With ωB97X-D3(BJ), we obtain for gaseous TiCl4(SMe2) (name: tetrachloro(dimethyl sulfide)titanium) a q_Hirshfeld(Ti) of 0.35 e, a Hirshfeld charge q(Cl) per atom of -0.15 e and a Hirshfeld charge on the dimethyl sulfide ligand of 0.24 e.
With ωB97X-D3(BJ), we obtain for gaseous TiHCl⁺ (doublet, cation of: chlorohydridotitanium) a q_Hirshfeld(Ti) of 1.06 e, a q_Hirshfeld(H) of -0.08 e, a q_Hirshfeld(Cl) of 0.01 e, an unpaired spin population on titanium from Hirshfeld analysis of 1.04, an unpaired spin population on hydrogen from Hirshfeld analysis of -0.02 and an unpaired spin population on chlorine from Hirshfeld analysis of -0.02.
With ωB97X-D3(BJ), we obtain for gaseous TiCl2Br (name: bromodichlorotitanium) a q_Hirshfeld(Ti) of 0.46 e, a Hirshfeld charge q(Cl) per atom of -0.16 e, a q_Hirshfeld(Br) of -0.14 e, an unpaired spin population on titanium from Hirshfeld analysis of 1.00, a Hirshfeld spin density on each chlorine atom of 0.00 and an unpaired spin population on bromine from Hirshfeld analysis of 0.00.
With ωB97X-D3(BJ), we obtain for gaseous TiCp2Cl⁻ (triplet, anion of: chlorobis(cyclopentadienyl)titanium) a q_Hirshfeld(Ti) of 0.17 e, a Hirshfeld charge per Cp ligand of -0.37 e, a q_Hirshfeld(Cl) of -0.43 e, an unpaired spin population on titanium from Hirshfeld analysis of 1.59, a Hirshfeld spin population on each cyclopentadienyl ligand of 0.18 and an unpaired spin population on chlorine from Hirshfeld analysis of 0.05.